{"compound": "Zn at the Σ17 (530)[001] symmetric tilt grain boundary in bcc Mo", "system": "most stable site, one solute atom per 0.87 nm²", "method": "r2SCAN", "shortest Zn-Mo distance from the solute [Å]": 2.50, "Bader charge of the Zn solute [e]": -0.34, "Voronoi volume of the Zn solute [Å³]": 15.9}